{"formula": "Ag2InGaTe4", "sg": "I-4", "xc": "AMSET without the carriers' screening of phonons (r²SCAN's bands fitted to HSE06's, with spin-orbit coupling)", "S (AMSET, ne = 10¹⁹ cm⁻³, T = 900 K) [μV/K]": -159, "Fröhlich scattering rate for electrons in the pristine material at 900 K [per ps]": 44.9, "polar optical phonon (POP) fraction of intrinsic electron scattering at 900 K [%]": 89, "AMSET n-type conductivity at 900 K for n = 10¹⁹ cm⁻³ [S/cm]": 269}